DFT results

Formula & Symmetry & Case & Functional & Remark & Common logarithm of the vacancy content per matrix atom that puts half of the H in H–vacancy complexes at 100 °C & Common logarithm of the vacancy content per matrix atom that puts half of the H in H–vacancy complexes at 400 °C & Common logarithm of the vacancy content per matrix atom that puts half of the H in H–vacancy complexes at 800 °C \\
\hline
Ta & #136 & H at a vacancy trap site, the lowest of the inequivalent Ta sites & RPBE on rescaled r²SCAN geometries & not checked against measurements & -4.3 & -2.6 & -1.8 \\
CoSi & #198 & hydrogen trapped by the silicon vacancy & RPBE on rescaled r²SCAN geometries & not checked against measurements & -17.4 & -9.8 & -6.3 \\